DFT results

| compound | symmetry | method | result |
|---|---|---|---|
| LaHg2 | P6/mmm | DFT-r2SCAN | incompressibility 57 GPa |
| SrYPd2P2 | P-3m1 | DFT-r2SCAN | zz component of the Sr electric-field-gradient tensor in its principal axis system -3.28 ×10²¹ V/m²; η_Q(Sr) 0.00; modulus of the strontium nuclear quadrupole coupling e²Qq/h 24.2 MHz; highest pure quadrupole resonance frequency of strontium 4.03 MHz; zz component of the Y electric-field-gradient tensor in its principal axis system -0.42 ×10²¹ V/m²; η_Q(Y) 0.00 |
| SrCo2Al3 | Cmcm | DFT-r2SCAN | plasma energy ħω_p 1.85 eV; root-mean-square Fermi velocity 2.02 ×10⁵ m/s; resistivity–mean free path product (ρλ) 33.0 ×10⁻¹⁶ Ω m²; min. plasma freq. 1.46 eV; largest principal value of ω_p 2.40 eV; best-axis ρλ 21.4 ×10⁻¹⁶ Ω m² |
| Cu2RhSn | P4/mmm | DFT-r2SCAN | nearest-neighbour spacing d(Cu–Cu) 2.70 Å; d_NN(Rh–Sn) 2.70 Å |
| KIrV2O8 | C2/m | DFT-r2SCAN | degree of transport spin polarisation -100 % |
| BaTaAsO6 | P312 | DFT-r2SCAN | Pugh's ductility index (B/G) 2.38; speed of longitudinal sound waves 5.20 km s⁻¹; transverse wave speed c_T 2.70 km s⁻¹; average speed of sound 3.02 km s⁻¹; Θ_D 367 K; κ_min 0.98 W m-1 K-1 |
| RbCd(CO3)F | P-6c2 | DFT-r2SCAN | zz component of the C electric-field-gradient tensor in its principal axis system 2.97 ×10²¹ V/m²; η_Q(C) 0.00; zz component of the O electric-field-gradient tensor in its principal axis system 11.8 ×10²¹ V/m²; η_Q(O) 0.54; modulus of the oxygen nuclear quadrupole coupling e²Qq/h 7.29 MHz; highest pure quadrupole resonance frequency of oxygen 2.08 MHz |
| LaAu2Zn4 | P4_2/mnm | DFT-r2SCAN | calculated VBM–CBM gap 0.00 eV |
| CoIr2 | C2/m | DFT-r2SCAN | slope of ln(magnetic moment) vs. ln(volume) 1.02; bulk modulus B 304 GPa |
| SrAg9Al2 | I4_1/amd | DFT-r2SCAN | reflectance at 450 nm 74 %; reflectance at 550 nm 82 %; reflectance at 633 nm 86 %; reflectance at 650 nm 87 % |
| LaPd2Ag | R-3m | DFT-r2SCAN | formation energy -0.57 eV atom⁻¹ |
| Rh2AsO6 | Pnnm | DFT-r2SCAN | Rh 4d partial density of states at the Fermi level per eV per Rh atom 0.99; As 4s partial density of states at the Fermi level per eV per As atom 0.013; As 4p partial density of states at the Fermi level per eV per As atom 0.016; O 2p partial density of states at the Fermi level per eV per O atom 0.28 |
| Nb3WMo | C2/m | DFT-r2SCAN | zz component of the W electric-field-gradient tensor in its principal axis system 3.48 ×10²¹ V/m²; η_Q(W) 0.30; zz component of the Mo electric-field-gradient tensor in its principal axis system 2.29 ×10²¹ V/m²; η_Q(Mo) 0.69; modulus of the molybdenum nuclear quadrupole coupling e²Qq/h 1.22 MHz; highest pure quadrupole resonance frequency of molybdenum 0.339 MHz |
| TaAgAl2 | P4/mmm | DFT-r2SCAN | Ta 5d PDOS per atom integrated over occupied states 4.5; band center ε_5d − E_F of occupied Ta states -2.36 eV; Ag 4d PDOS per atom integrated over occupied states 9.7; band center ε_4d − E_F of occupied Ag states -5.98 eV; Al 3p PDOS per atom integrated over occupied states 2.3; band center ε_3p − E_F of occupied Al states -4.01 eV |
| CoSc2IrO8 | Cmmm | r2SCAN+U | C11 422 GPa; C12 25.6 GPa; C13 155 GPa; C22 320 GPa; C23 91.7 GPa; C33 332 GPa |
| NbNi6Ga | P-6m2 | DFT-r2SCAN | Im ε_inter at ħω = 3 eV 22; Im ε_inter at ħω = 5 eV 8.3 |
| TiAgZn4 | P6/mmm | DFT-r2SCAN | total magnetic moment per atom 0.07 Bohr magnetons per atom |
| KAuNpS3 | Cmcm | r2SCAN+rVV10 | valence-band separation E_v1 − E_v2 within the VBM spin channel 0.00 eV |
| Li3Tb2TmSe6 | C2/m | DFT-r2SCAN | E(VB) − E(VB−1) 0.01 eV |
| Zn2GaO2N | Cmc2_1 | r2SCAN + spin-orbit coupling | electronic band gap at the r2SCAN+SOC level 1.57 eV |
| SrLaRh2In4 | Amm2 | DFT-r2SCAN | reflectance at 450 nm 49 %; reflectance at 550 nm 47 %; reflectance at 633 nm 49 %; reflectance at 650 nm 50 % |
| LiPrGe | P-62m | DFT-r2SCAN | Im ε_inter at ħω = 3 eV 12; Im ε_inter at ħω = 5 eV 8.3 |
| PdCu5Al6 | Cmmm | DFT-r2SCAN | formation energy -0.31 eV atom⁻¹ |
| Ru2TaSn | I4/mmm | DFT-r2SCAN | Im ε_inter at ħω = 0.5 eV 1.4; Im ε_inter at ħω = 0.75 eV 4.5; Im ε_inter at ħω = 1 eV 4.8; Im ε_inter at ħω = 1.25 eV 6.8; Im ε_inter at ħω = 1.5 eV 12; Im ε_inter at ħω = 2 eV 20 |
| La4SiTeS2 | P2/m | r2SCAN+rVV10 | unscreened Drude plasma energy 3.34 eV; smallest principal value of unscreened ħω_p 2.92 eV; first (lowest) plasmon energy 11.38 eV; solar absorptance of an opaque sample 62 %; visible transmittance T_vis at a film thickness of 10 nm 57 %; spectral width of the hyperbolic regime 0.00 eV |
| C4H6O4Zn | P2_1/c | r2SCAN+rVV10 shifted to the HSE06 gap | 589 nm refractive index for polarization 45° off the c-axis 1.51; index of refraction along b at a wavelength of 589 nm 1.58; principal refractive index at 589 nm (32° from a) 1.62 |
| Ca3Pt4Si4 | Immm | DFT-r2SCAN | nearest-neighbour spacing d(Si–Si) 2.33 Å; d_NN(Pt–Si) 2.36 Å; d_NN(Ca–Si) 3.12 Å; d_NN(Ca–Pt) 3.17 Å |
| Sc5Pt2Sb | I4/mcm | DFT-r2SCAN | electronic density of states N(E_F) with SO coupling 0.66 per eV per atom |
| Lu2HgS4 | Fd-3m | DFT-r2SCAN | formation energy -1.74 eV atom⁻¹ |
| PbHfF6 | Cmme | DFT-r2SCAN | density ρ 7.42 g/cm³ |
| Y2Cu7 | R-3m | DFT-r2SCAN | formation energy -0.19 eV atom⁻¹ |
| Ca3Rh4P4 | I-43m | DFT-r2SCAN | unscreened Drude plasma energy 3.03 eV; first (lowest) plasmon energy 16.23 eV; solar absorptance of an opaque sample 51 %; visible transmittance T_vis at a film thickness of 10 nm 34 %; mean imaginary dielectric constant ε₂ due to interband transitions at wavelengths of 800 to 2500 nm 23 |